ReFeRhGe (F-43m) was studied in HISS (remark: doubtful: the cell is unstable against strain in DFT), where its GH equals 40.61 GPa, its Young's modulus (Voigt–Reuss–Hill average) equals 114.7 GPa, its single-crystal elastic constant C11 equals 236.7 GPa, its single-crystal elastic constant C12 equals 208.8 GPa, its single-crystal elastic constant C44 equals 80.05 GPa and its Poisson's ratio from the Hill-averaged bulk and shear moduli equals 0.412.
SrMg2As2O8 (P-3) was studied in DFT-HSE06 (remark: doubtful), where its hole effective mass mh* harmonically averaged over directions equals 7.237 m₀.
beta2-Na2UF6 was studied in GAM, where its largest on-site spin moment equals 1.997 μ_B.
Within optB88-vdW, UCr4C4 (I4/m) (remark: doubtful: it includes the strain energy of another functional's geometry) is found to have a ΔEf of -0.22 eV atom⁻¹.
Within SevenNet-l3i5 (machine-learned potential), HfZr2Ni4As4 (Pm) is found to have a GH of 42.97 GPa, a Young's modulus (Voigt–Reuss–Hill average) of 116.0 GPa, a Poisson's ratio from the Hill-averaged bulk and shear moduli of 0.350, a longitudinal sound velocity vl (polycrystalline) of 4.747 km s⁻¹, an aggregate shear-wave velocity VS of 2.280 km s⁻¹ and a θD^el of 300.7 K.
Fe2Pd3 (Cmcm) (ferromagnetic alignment) was studied in DFT-r2SCAN, where its magnetic moment equals 1.47 μ_B/atom.
Within CHGNet 0.3.0 (machine-learned potential), TiGa2 (Cmmm) (+2.4% uniaxial strain along [010]) is found to have an average volume per atom of 16.0 Å^3/atom.
Within DFT-r2SCAN, Ba2CuO3 (Immm) (-2.4% (001) biaxial strain, out-of-plane dimension fixed) is found to have a mean nearest-neighbor separation of 2.185 Å, a distance from copper to the closest atom in its first coordination shell of 1.925 Å and a first-shell Cu bond distance (max.) of 2.009 Å.